{"compound": "formation of MoO2Cl and HCl from MoO2Cl2 and a free H atom via gas-phase abstraction", "method": "ωB97M-V//ωB97X-D3(BJ)", "remark": "this method missed its lab check on transition metals' reaction enthalpies", "reaction enthalpy at 298 K [kJ/mol]": -31.5, "Gibbs energy of reaction at 100 °C and 1 bar [kJ/mol]": -52.3, "Gibbs energy of reaction at 200 °C and 1 bar [kJ/mol]": -57.5, "Gibbs energy of reaction at 300 °C and 1 bar [kJ/mol]": -62.3, "Gibbs energy of reaction at 400 °C and 1 bar [kJ/mol]": -66.9}
{"compound": "the gas-phase reaction Si(CH3)3(N(CH3)2) + cyclo[OSiH2OSiH2OSiH2OSiH2] → Si(CH3)3(OSiH2OSiH2OSiH2OSiH2N(CH3)2)", "system": "second reactant: a molecular model of a siloxane ring of four Si; surface modeled: silica", "method": "ωB97M-V//ωB97X-D3(BJ)", "remark": "not checked against measurements", "reaction enthalpy at 298 K [kJ/mol]": -36.6, "Gibbs energy of reaction at 100 °C and 1 bar [kJ/mol]": 31.0, "Gibbs energy of reaction at 200 °C and 1 bar [kJ/mol]": 50.0, "Gibbs energy of reaction at 300 °C and 1 bar [kJ/mol]": 69.0, "Gibbs energy of reaction at 400 °C and 1 bar [kJ/mol]": 88.0}
{"compound": "gas-phase reaction HfCpCl3 + cyclo[CH2SiH2CH2SiH2] → Hf(CH2SiH2CH2SiH2Cl)CpCl2", "system": "second reactant: a molecular model of a carbosilane ring of two Si; surface modeled: a low-k organosilicate", "method": "PBE0-D3(BJ)//ωB97X-D3(BJ)", "remark": "not checked against measurements", "reaction enthalpy at 298 K [kJ/mol]": -10.2}
{"compound": "gas-phase reaction Si(CH3)2(N(CH3)2)2 + SiH(OSiH3)3 → Si(CH3)2(N(CH3)2)(Si(OSiH3)3) + HN(CH3)2", "system": "second reactant: a molecular model of a hydride; surface modeled: silica", "method": "r2SCAN-D4//ωB97X-D3(BJ)", "remark": "not checked against measurements", "reaction enthalpy at 298 K [kJ/mol]": 74.3}
{"compound": "gas-phase exchange reaction of copper acetylacetonate, Cu(acac)2, with Zn(C2H5)2 yielding Cu(C2H5)(acac) and Zn(C2H5)(acac)", "system": "acac: acetylacetonate", "method": "PBE0-D3(BJ)//ωB97X-D3(BJ)", "remark": "not checked against measurements", "reaction enthalpy at 298 K [kJ/mol]": 13.2}
{"compound": "gas-phase reaction BiH3 + NH3 → BiH2(NH2) + H2", "method": "ωB97M-V//PBE0-D3(BJ)", "remark": "not checked against measurements", "reaction enthalpy at 298 K [kJ/mol]": 47.1, "Gibbs energy of reaction at 298 K and 1 bar [kJ/mol]": 50, "Gibbs energy of reaction at 500 K and 1 bar [kJ/mol]": 50, "Gibbs energy of reaction at 700 K and 1 bar [kJ/mol]": 50}
{"compound": "gas-phase reaction Ru(CH2CHCH2)2(cod) → RuH(CH2CHCH2)(cod) + CH2CCH2", "system": "cod: 1,5-cyclooctadiene", "method": "RPBE//PBE0-D3(BJ)", "remark": "not checked against measurements", "reaction enthalpy at 298 K [kJ/mol]": 135.3}
{"compound": "the gas-phase reaction CH3N(CH3)CH2CHNCH3 → CH3N(CH3)CH2CHN + CH3", "method": "ωB97M(2)//PBE0-D3(BJ)", "remark": "not checked against measurements", "reaction enthalpy at 298 K [kJ/mol]": 315.8}
{"compound": "insertion channel of the gas-phase SiH2 + Pt(CH3)2(CO)2 reaction leading to Pt(SiH2CH3)(CH3)(CO)2", "method": "r2SCAN-D4//ωB97X-D3(BJ)", "remark": "the same calculation in ωB97M-V missed its lab check on transition metals' reaction enthalpies", "reaction enthalpy at 298 K [kJ/mol]": -325.9}
{"compound": "gas-phase reaction HfCp(OiPr)3 → HfCpH(OiPr)2 + Me2CO", "method": "r2SCAN-D4//PBE0-D3(BJ)", "remark": "not checked against measurements", "reaction enthalpy at 298 K [kJ/mol]": 202.4}
{"compound": "gas-phase silylation reaction SiCl4 + SiH2Cl2 → SiHCl2SiCl3 + HCl", "method": "PW6B95-D3(BJ)//ωB97X-D3(BJ)", "remark": "not checked against measurements", "reaction enthalpy at 298 K [kJ/mol]": 88.2}
{"compound": "gas-phase silylation reaction AlH(CH3)2 + Si2Cl6 → AlH(SiCl3)(CH3) + SiCl3CH3", "method": "ωB97M-V//ωB97X-D3(BJ)", "remark": "not checked against measurements", "reaction enthalpy at 298 K [kJ/mol]": -30.8, "Gibbs energy of reaction at 100 °C and 1 bar [kJ/mol]": -36.9, "Gibbs energy of reaction at 200 °C and 1 bar [kJ/mol]": -39.2, "Gibbs energy of reaction at 300 °C and 1 bar [kJ/mol]": -41.6, "Gibbs energy of reaction at 400 °C and 1 bar [kJ/mol]": -44.1}
{"compound": "gas-phase reaction Al(C2H5)3 → Al(C2H5)2 + C2H5", "method": "CCSD(T)//PBE0-D3(BJ)", "remark": "not checked against measurements", "reaction enthalpy at 298 K [kJ/mol]": 320.1}
{"compound": "gas-phase reaction SiF2I2 → SiF2 + I2", "method": "RPBE//PBE0-D3(BJ)", "remark": "not checked against measurements", "reaction enthalpy at 298 K [kJ/mol]": 236.2}
{"compound": "the gas-phase reaction MoOF4 + Si(NH2)4 → MoO(NHSi(NH2)3)F3 + HF", "system": "second reactant: a molecular model of an amino group; surface modeled: silicon nitride", "method": "PW6B95-D3(BJ)//ωB97X-D3(BJ) (ωB97X-V for some structures)", "remark": "not checked against measurements; the new group bends back onto the metal, which a surface may not allow", "reaction enthalpy at 298 K [kJ/mol]": -25.7}
{"compound": "the gas-phase ligand exchange Ir(MeCp)(chd) + AlCl3 → Ir(chd)Cl + Al(MeCp)Cl2", "system": "chd: 1,3-cyclohexadiene", "method": "ωB97M-V//ωB97X-D3(BJ)", "remark": "not checked against measurements", "reaction enthalpy at 298 K [kJ/mol]": 157.3, "Gibbs energy of reaction at 100 °C and 1 bar [kJ/mol]": 145.8, "Gibbs energy of reaction at 200 °C and 1 bar [kJ/mol]": 143.1, "Gibbs energy of reaction at 300 °C and 1 bar [kJ/mol]": 140.4, "Gibbs energy of reaction at 400 °C and 1 bar [kJ/mol]": 137.8}